formula	case	theory	remark	result
Si(100)-(2×1), with one H on each dimer atom	reaction SiH4 → SiH3* + H* (opening one of the surface's Si-Si bonds), 1.18 nm² cell	optB88-vdW//r2SCAN+rVV10	not checked against measurements	reaction energy (from the separated reactants to the adsorbed products) -0.30 eV
gaseous CoH(CH2CHCH2)Cl(CO)2	-	ωB97X-D3(BJ)	a species has a lower, rearranged form	dipole moment 4.88 D
the reaction Ru(C2H5)* + H* → Ru* + C2H6* on Ru(0001)	-	harmonic transition-state theory on RPBE//rev-vdW-DF2	only an estimate, as no saddle converged	log10 of the forward rate constant in s⁻¹ (200 °C, per site at unit coverages) 5.4; log10 of the forward rate constant in s⁻¹ (300 °C, per site at unit coverages) 6.9; log10 of the forward rate constant in s⁻¹ (400 °C, per site at unit coverages) 7.9; log10 of the backward rate constant in s⁻¹ (300 °C, per site at unit coverages) 9.7
polar orthorhombic (Pca21) ZrO2 with Sc on 6.25% of the cation sites, compensating vacancies on 1.56% of the O sites and uncompensated vacancies on 1.56% of the O sites	stress-free, one quasi-random Zr30Sc2O62 cell, single domain, axis 1 the long one and 3 along the polarization as counted from fluorite	HSE	not checked against measurements	elastic constant C44 81 GPa; elastic constant C55 74 GPa; elastic constant C66 107 GPa
hydroxylated m-HfO₂(1̄11) slab with 2.3 singly coordinated and 2.3 bridge-bonded OH groups per nm² of surface	intact adsorbed Si(nPr)(OMe)3, at a coverage of 0.76/nm²	r2SCAN on r2SCAN+rVV10 geometries	-	shift of the vacuum level by the adsorbate (relative to the adsorbate-free surface) -0.54 eV
SiCl₂ adsorbed on the clean Rh(111) surface	intact molecule, surface coverage 1.01 nm^-2	r2SCAN+rVV10	at best metastable, as a reacted form is lower in r2SCAN+rVV10	net Bader charge on the adsorbate 0.61 e; work function change on adsorption 0.08 eV
gas-phase reaction TaH₂F₃⁻ → TaH₂F₂ + F⁻	-	ωB97M-V//ωB97X-D3(BJ)	not checked against measurements	dissociation energy at 0 K 3.75 eV
neutral As atom interacting with a neutral Re atom in vacuum	state: lowest found, energy reference: free atoms	scalar-relativistic CCSD(T)	not checked against measurements; lacks spin-orbit coupling, which matters here	interaction energy (1 Å apart) 191.1 eV; interaction energy (1.1 Å apart) 121.5 eV; interaction energy (1.2 Å apart) 78.29 eV; interaction energy (1.3 Å apart) 50.40 eV; interaction energy (1.4 Å apart) 31.69 eV; interaction energy (1.5 Å apart) 18.76 eV
gas-phase reaction InF3(thf) → InF3 + THF	thf: tetrahydrofuran	PBE0-D3(BJ)	-	In-O distance to the leaving ligand in the reactant 2.200 Å; total Wiberg-Mayer bond order to the leaving ligand 0.34; relaxed force constant of the bond that breaks 109 N/m; Bader charge on the leaving ligand in the reactant 0.11 e; electronic dissociation energy to unrelaxed fragments 145 kJ/mol
bare CoSi₂(111) slab whose topmost trilayer is Si–Co–Si	C atom (bonded to 3 H and Al, and to Co of the surface) of intact adsorbed AlMe3, at a coverage of 0.91/nm²	r2SCAN ΔSCF on r2SCAN+rVV10 geometries	not checked against measurements; at best metastable, as a reacted form is lower	core-level C 1s binding-energy shift (relative to C bonded to 3 H and Al in gaseous AlMe3, after adding the adsorbate-free surface's work function) -0.44 eV; initial-state part of the C 1s shift (relative to C bonded to 3 H and Al in gaseous AlMe3, after adding the adsorbate-free surface's work function) 2.57 eV; final-state (screening) part of the C 1s shift (relative to C bonded to 3 H and Al in gaseous AlMe3, after adding the adsorbate-free surface's work function) -3.01 eV
excess Ru atom dissolved in porous OSG (SiCOH) at two methyl groups per three Si	charge: 0, configurational average over supercells	DD-PBE0 on r2SCAN geometries	not checked against measurements; the glass is a bond-switching model; charge or spin leaves the guest in some cells; an electronic state is unsure; a lower path may be missing; a saddle is unconfirmed	barrier to migrate 10 Å from its lowest site 3.67 eV
a shorted capacitor of polar (Pca21) HfO2 (001) between Ta(110) electrodes	8 cation planes thick, bcc Ta strained to fit the film, abrupt single-domain model, polarization counted from cubic fluorite	r2SCAN+rVV10	not checked against measurements	out-of-plane zero-field polarization of the structure in the film's middle (counted from cubic fluorite) 60.0 μC/cm²; electric displacement field in the film's middle 61.2 μC/cm²; out-of-plane strain in the film's middle (relative to the bulk at the same in-plane lattice) -0.3 %; mean out-of-plane polar cation-anion offset in the bulk 0.29 Å